DFT results

Mg2Pd4Sn3, film with its surfaces parallel to the (001) planes, approximately 9 Å in thickness, {0001}-oriented in the parent hexagonal frame, lead in place of the outermost tin by HSE12s -> calculated band gap 0.00 eV